First-principles data

Cu3VSe3Te (space group R3m) by r²SCAN → volume per atom 22.7 Å³/atom